First-principles data

r2SCAN run on tetragonal ZnNiLaN [P4/nmm, No. 129] finished: field gradient Vzz (N) = 0.14 ×10²¹ V/m², field gradient's asymmetry (N) = 0.00, quadrupole coupling size (N) = 0.069 MHz, highest NQR line (N) = 0.052 MHz
r2SCAN run on La2Ir3Ga [R-3m] finished: field gradient Vzz (La) = 6.86 ×10²¹ V/m², field gradient's asymmetry (La) = 0.00, quadrupole coupling size (La) = 34.2 MHz, highest NQR line (La) = 7.32 MHz, field gradient Vzz (Ga) = -5.85 ×10²¹ V/m², field gradient's asymmetry (Ga) = 0.00
r2SCAN run on LaFeCoSi2 [I-4m2] finished: field gradient Vzz (Co) = -2.47 ×10²¹ V/m², field gradient's asymmetry (Co) = 0.00, quadrupole coupling size (Co) = 25.1 MHz, highest NQR line (Co) = 5.38 MHz, field gradient Vzz (Si) = 3.54 ×10²¹ V/m², field gradient's asymmetry (Si) = 0.37
r2SCAN+rVV10 run on tetragonal Cs3Ge2Br7 [I4/mmm, No. 139] finished: field gradient Vzz (Ge) = -0.013 ×10²¹ V/m², field gradient's asymmetry (Ge) = 0.00, quadrupole coupling size (Ge) = 0.061 MHz, highest NQR line (Ge) = 0.010 MHz
r2SCAN run on hexagonal Al3In2RhLa3 [P-62m, No. 189] finished: field gradient Vzz (La) = -6.02 ×10²¹ V/m², field gradient's asymmetry (La) = 0.79, quadrupole coupling size (La) = 30.0 MHz, highest NQR line (La) = 6.00 MHz, field gradient Vzz (Rh) = -4.47 ×10²¹ V/m², field gradient's asymmetry (Rh) = 0.00
r2SCAN run on triclinic NaKS2O7 [P-1, No. 2] finished: field gradient Vzz (K) = -1.64 ×10²¹ V/m², field gradient's asymmetry (K) = 0.66, quadrupole coupling size (K) = 2.38 MHz, highest NQR line (K) = 1.28 MHz, field gradient Vzz (Na) = 1.09 ×10²¹ V/m², field gradient's asymmetry (Na) = 0.89
r2SCAN+rVV10 run on monoclinic C5H4CuN2O4 [P2_1/c, No. 14] finished: field gradient Vzz (Cu) = -16.0 ×10²¹ V/m², field gradient's asymmetry (Cu) = 0.07, quadrupole coupling size (Cu) = 85.4 MHz, highest NQR line (Cu) = 42.7 MHz
r2SCAN run on tetragonal Ru5Nb2B2Sb [P4/mbm, No. 127] finished: field gradient Vzz (Nb) = -8.17 ×10²¹ V/m², field gradient's asymmetry (Nb) = 0.86, quadrupole coupling size (Nb) = 63.2 MHz, highest NQR line (Nb) = 9.87 MHz, field gradient Vzz (B) = -0.20 ×10²¹ V/m², field gradient's asymmetry (B) = 0.98
r2SCAN run on cubic ZnHf3 [Pm-3m, No. 221] finished: field gradient Vzz (Hf) = 1.53 ×10²¹ V/m², field gradient's asymmetry (Hf) = 0.00, quadrupole coupling size (Hf) = 125 MHz, highest NQR line (Hf) = 26.7 MHz, field gradient Vzz (Zn) = 0.00 ×10²¹ V/m²
r2SCAN+U run on rhombohedral Nb6CeCl18 [R-3, No. 148] finished: field gradient Vzz (Nb) = -7.22 ×10²¹ V/m², field gradient's asymmetry (Nb) = 0.01, quadrupole coupling size (Nb) = 55.9 MHz, highest NQR line (Nb) = 9.31 MHz
r2SCAN run on orthorhombic GaPt2La [Pnma, No. 62] finished: field gradient Vzz (La) = 5.31 ×10²¹ V/m², field gradient's asymmetry (La) = 0.91, quadrupole coupling size (La) = 26.4 MHz, highest NQR line (La) = 5.16 MHz, field gradient Vzz (Ga) = 7.11 ×10²¹ V/m², field gradient's asymmetry (Ga) = 0.02
r2SCAN+rVV10 run on Ba2CaAu3Bi4 [P-4m2] finished: field gradient Vzz (Ba) = 3.57 ×10²¹ V/m², field gradient's asymmetry (Ba) = 0.51, quadrupole coupling size (Ba) = 20.4 MHz, highest NQR line (Ba) = 10.6 MHz, field gradient Vzz (Ca) = -0.89 ×10²¹ V/m², field gradient's asymmetry (Ca) = 0.00